Calculated properties

Compound & Symmetry & System & Method & Remark & Result \\
\hline
tetragonal Pb$_{2}$GaSbO$_{6}$ & P4/mmm, No. 123 & - & SevenNet-l3i5 (machine-learned potential) & - & atomic volume 13 A^3/atom \\
SiMo4Ge7 & Pm & -0.5% biaxial strain in the (001) plane & r²SCAN & - & atomic volume 15 A^3/atom \\
orthorhombic Ni$_{8}$As$_{6}$BiSb & Fmm2, No. 42 & +1.5% uniaxial strain along [001] & PBE & - & DOS within ~0.4 eV of E$_{F}$ 0.615 states/eV per atom; E(ε) − E(0) 1.061 meV/atom; uniaxial tensile stress (negative in compression) 1.404 GPa \\
orthorhombic vanadium tungsten nitride VW$_{2}$N$_{3}$ & Amm2, No. 38 & - & r²SCAN & - & maximum distance from N to its first-shell neighbors 2.178 Å \\
trigonal indium gallium aluminum selenide InGa$_{2}$AlSe$_{4}$ & P3m1, No. 156 & +2% biaxial strain in the (0001) plane & PBE+D4 & - & electron effective mass 0.09 m₀ \\
monoclinic Hf$_{4}$Se$_{7}$Te & Pm, No. 6 & +3% biaxial strain in the (001) plane & PET-OMAD-S+D3(BJ) (machine-learned potential) & - & atomic volume 24 A^3/atom \\
cadmium iodide CdI$_{2}$ & - & atomically thin sheet & r²SCAN & without LO-TO splitting & highest-frequency Γ mode without LO–TO splitting 147 cm^-1 \\
CsCl-type CsBr & Pm-3m & - & PBE & - & atomic volume 42 A^3/atom \\